Calculated properties

Formula	Space group	System	lab value	Functional	Remark	Result
SiGe	Iba2, #45	-	-	PBEsol	-	longest Si–neighbour distance in the first coordination sphere 2.434 Å
BiSb3Te6	-	atomically thin sheet, +1.5% biaxial strain in its plane	-	HSE06	-	CBM depth below vacuum 4.4 eV
Mo3Ru3Ge2Si	P-6, #174	-	-	PBEsol	-	theoretical electronic band gap 0.0 eV
Ge2SbBiTe5	P3m1, #156	-	-	rev-vdW-DF2	-	me* 0.11 m0
NbMo3C2N2	Pm, #6	-2.4% biaxial strain in the (010) plane	-	r2SCAN	-	theoretical electronic band gap 0.0 eV
lead oxide (PbO)	Pmn21, #31	-0.75% biaxial strain in the (010) plane	unstrained PbO (phase not stated): band gap = 2.0 eV	HSE06@PBE	-	theoretical electronic band gap 2.6 eV
In2AlGaSbAs3	R3m	-	-	MACE-MPA-0 (machine-learned potential)	-	formation energy from the elements -0.2 eV per atom
14H-SiC	-	+1.6% biaxial strain in the (0001) plane	-	Tersoff (force field)	-	strain energy per atom 9.470 meV/atom; average in-plane stress (tensile positive) 9.107 GPa
Al3P2As	P3m1	-	-	PET-OMAD-S (machine-learned potential)	-	softest optical mode frequency at q = 0 (negative if unstable) 50.50 cm-1
Mn2SiO4	Fd-3m, #227	-	Mn2SiO4 (orthorhombic, Pnma): ordered moment = 5 μB (for Mn, 4.2 K)	PBEsol	not the ground state	largest local spin magnetic moment μ_spin 4.368 μ_B
Sn3Ge3N8	R3, #146	+1.6% biaxial strain in the (0001) plane, other dimensions held	-	PBE+D3	-	theoretical electronic band gap 0.2 eV
lead titanium tin oxide (Pb2TiSnO6)	P4/mmm, #123	-	-	SevenNet-l3i5 (machine-learned potential)	-	B0 153 GPa
lithium tantalum oxide (LiTaO3)	Pnma, #62	-	LiTaO3 (R3c): smallest direct gap = 4.9 eV (298 K)	HSEsol	-	theoretical Eg (direct) 3.948 eV
Pt2CuAl6	I4/mmm	+1.5% biaxial strain in the (001) plane	-	EAM (force field)	-	atomic volume 17 Å³/atom
Sn3SiO8	Pmmm, #47	on the lattice of Sn3GeO8	-	HSE06@PBE	-	theoretical Eg (direct) 2.533 eV
PrYAl4	F-43m	-1% biaxial strain in the (001) plane	-	PBE	doubtful: the cells may be in different spin or electronic states, so their differences needn't come from the stated change	net spin moment 0.4 Bohr magnetons per atom
Sc5N4P	C2/m	-1% uniaxial strain along [010]	-	PET-OMAD-S (machine-learned potential)	-	strain energy per atom 0.981 meV/atom; applied uniaxial stress (σ > 0 for tension) -2.478 GPa
Pd2SeTe	P-6m2	-	-	PBEsol	-	DOS near EF (about ±0.2 eV) 0.546 states/eV per atom
HfGeO4	Cmmm, #65	+1.8% shear strain between [001] and [100]	-	PW91	-	theoretical Eg (direct) 1.623 eV
aluminum gallium nitride (AlGa5N6)	Cm, #8	-	-	GFN1-xTB (tight binding)	-	softest optical mode frequency at q = 0 (negative if unstable) 96.80 cm-1
niobium vanadium oxide (Nb3VO8)	Cmmm, #65	-	-	r2SCAN	not the ground state	DOS near EF (about ±0.4 eV) 0.286 states/eV per atom; electron spin polarization in an energy window around EF 59.35 %; largest local spin magnetic moment μ_spin 1.775 μ_B
cadmium cobalt oxide (CdCoO3)	P4/mmm, #123	at 2 GPa	-	PBEsol	-	DOS near EF (about ±0.2 eV) 0.594 states/eV per atom; electron spin polarization in an energy window around EF -72.94 %; largest local spin magnetic moment μ_spin 1.655 μ_B
ZnGa6SiN8	Pm, #6	-	-	HSE06	-	theoretical electronic band gap 3.1 eV
NaCuS	P4/nmm	-	-	PBEsol	-	elastic Debye temperature θD 350.3 K